baddeleyite-type hafnium(IV) oxide, Lu-for-Hf substitution neighboring Cu at an interstitial site, charge -1, spin 1/2, about C1 symmetry, nucleus: O with 1 Cu at 1.96 Å, 2 Hf at 2.07 to 2.11 Å and 1 Lu at 2.22 Å, 1.96 Å from the atom with the most spin by DFT-HSE06 (remark: this charge is never the stable one) -> ¹⁷O A-tensor eigenvalue of smallest magnitude -15.0 MHz, principal component of A(¹⁷O) with the second-largest magnitude -15.3 MHz, largest-magnitude principal value of the ¹⁷O hyperfine tensor -51.8 MHz, core contribution to the ¹⁷O Fermi contact term 9.86 MHz
monoclinic ZrO2 (space group P21/c), Hf on Zr's site next to N on O's site, charge 0, spin 1/2, on the O site with 3 Zr at a mean 2.09 Å, about C1 symmetry, nucleus: O with 1 Hf at 2.04 Å and 2 Zr at 2.08 to 2.16 Å, 2.82 Å from the atom with the most spin by DFT-HSE06 (remark: this charge is never the stable one) -> ¹⁷O A-tensor eigenvalue of smallest magnitude -3.52 MHz, principal component of A(¹⁷O) with the second-largest magnitude -3.78 MHz, largest-magnitude principal value of the ¹⁷O hyperfine tensor -18.6 MHz, core contribution to the ¹⁷O Fermi contact term 4.00 MHz
α-aluminum(III) oxide, Pd-for-Al substitution, charge -1, spin 1, about C3 symmetry, nucleus: O with 4 Al at 1.82 to 2.01 Å, 4.22 Å from the atom with the most spin, mean of 3 alike by DFT-HSE06 -> ¹⁷O A-tensor eigenvalue of smallest magnitude -1.53 MHz, principal component of A(¹⁷O) with the second-largest magnitude -1.60 MHz, largest-magnitude principal value of the ¹⁷O hyperfine tensor -2.97 MHz, core contribution to the ¹⁷O Fermi contact term 0.27 MHz
HfSiO4 (hafnium(IV) silicate) (space group I41/amd, no. 141), vanadium-for-Hf substitution, charge 0, spin 1/2, about D2d symmetry, nucleus: O with 1 Si at 1.63 Å, 1 V at 2.05 Å and 1 Hf at 2.27 Å, 2.05 Å from the atom with the most spin, mean of 4 alike by DFT-HSE06 -> ¹⁷O A-tensor eigenvalue of smallest magnitude 1.41 MHz, principal component of A(¹⁷O) with the second-largest magnitude 10.4 MHz, largest-magnitude principal value of the ¹⁷O hyperfine tensor 13.4 MHz, core contribution to the ¹⁷O Fermi contact term 0.62 MHz
ordered Hf0.5Zr0.5O2 (space group Pc, no. 7), Ti-for-Hf substitution neighboring H at an interstitial site, polar orthorhombic phase, Hf and Zr in alternate (001) planes, charge -2, spin 1/2, about C1 symmetry, nucleus: O with 1 Ti at 2.13 Å, 2 Zr at 2.14 to 2.25 Å and 1 Hf at 2.23 Å, 2.13 Å from the atom with the most spin by DFT-HSE06 -> ¹⁷O A-tensor eigenvalue of smallest magnitude -0.81 MHz, principal component of A(¹⁷O) with the second-largest magnitude 4.61 MHz, largest-magnitude principal value of the ¹⁷O hyperfine tensor 4.70 MHz, core contribution to the ¹⁷O Fermi contact term 0.20 MHz